Simulation summary

PBEsol predicts that HfNb₃In₂ (P1, no. 1) (remark: doubtful: it relaxed to a cell whose proportions differ from the given one's by over 8%) has a polycrystalline longitudinal sound velocity of 4.519 km s⁻¹, a v_t (polycrystal) of 2.150 km s⁻¹ and a Debye temperature Θ_D from the average sound velocity of 269.1 K. HSE06 gives a (100)-oriented BaGa₂Si₂ surface (Cmcm, no. 63) (8.5 Å film) an E_vac − E_F of 3.21 eV. GAM predicts that a sheet of InGaSe₃ (P2₁/m, no. 11) (1 layer) has a harmonic average of the effective mass of holes over crystal directions of 0.533 m0. HSE06 gives Ti substituting for Ca in cubic CaSiO3 perovskite (Pm-3m) (1 in 8) an energy of substitution of 3.07 eV. AM05 gives a (010)-oriented La₅FeAg₂ surface (Pbam, no. 55) (12.2 Å film) (remark: doubtful: it includes the strain energy of another functional's geometry) a surface energy of 0.85 J/m^2. r2SCAN predicts that a substitutional Zr impurity in alpha-yttrium (1 in 36) has a D(E) averaged from about 0.4 eV below to about 0.4 eV above E_F of 1.596 states/eV per atom. r2SCAN gives the (100) surface of CoNi2Zn (I4/mmm) (7.1 Å film) (remark: doubtful) a spin polarization near the Fermi level of -63.55 %. SevenNet-l3i5 (machine-learned potential) predicts that Ta₄WCr (P4/mmm, no. 123) has a bulk modulus K of 214 GPa. r2SCAN+SOC gives the (11-20) surface of SrLaAg2Ge2 (P-3m1) (9.1 Å film) a D(E) averaged from about 0.2 eV below to about 0.2 eV above E_F of 0.638 states/eV per atom. PBEsol gives a (001) film of RhNbO₄ (about 13 Å thick (on the ordered crystal's own axes), with S for the outermost O) a ⟨d_NN⟩ of 1.995 Å, a geometric thickness (center to center of the outermost atoms) of 13.17 Å and a minimum distance d_min from a substitution site to any atom in the rest of the slab of 2.235 Å. r2SCAN+rVV10 gives Ge at the Hg position in cinnabar-type mercury selenide (P3₂21, no. 154) (1 in 12) a unit cell dimension a of 4.187 Å, a lattice parameter c of 9.906 Å, an average distance from the impurity site to the 2 nearest atoms of 2.654 Å and a relative change in mean atomic volume of -1.837 %. r2SCAN predicts that MnCoGa₂ (I4/mmm, no. 139) (remark: doubtful: it relaxed to a cell whose proportions differ from the given one's by over 8%) has a D(E) averaged from about 0.4 eV below to about 0.4 eV above E_F of 0.388 states/eV per atom and a largest atomic spin magnetic moment of 3.567 Bohr magnetons. HSE06 predicts that a (111)-oriented Rb₂ReI₆ surface (Fm3̄m, no. 225) (19.4 Å film) (remark: not the ground state) has a ⟨d_NN⟩ of 3.006 Å, an extent of the slab's atomic coordinates along the surface normal of 16.53 Å and a shortest nearest-neighbor distance of 2.719 Å. EAM (force field) gives Ta₅W₄Cu (P4/mmm, no. 123) a VRH shear modulus G of 89.78 GPa, an E_VRH of 235.1 GPa, a second-order elastic constant C11 of 305.3 GPa, a second-order elastic constant C12 of 164.7 GPa, a second-order elastic constant C13 of 158.6 GPa and a second-order elastic constant C33 of 279.7 GPa. SCAN+rVV10 gives AuHgS (C2/m, no. 12) (remark: doubtful: it includes the strain energy of another functional's geometry) a formation energy per atom of -0.19 eV atom⁻¹. r2SCAN predicts that Sr₄Pd₈InGa₃ (Fmm2, no. 42) has a volume of 22.4 Å^3/atom.